Simulation summary

## InGaZnO<sub>4</sub> (amorphous), O atom (bonded to 1 Ga and 3 Zn; 2.71 Å from the defect) at an O vacancy (charge +2; the missing O was bonded to 2 Ga and 1 Zn; nearest metals Zn at 1.8 Å, Ga at 2.2 Å, Ga at 2.3 Å, Zn at 2.9 Å and Zn at 3.4 Å)
LAK on r2SCAN geometries results
remark: such values missed their lab check; a learned potential made the glass
¹⁷O quadrupolar coupling constant C_Q: -1.46 MHz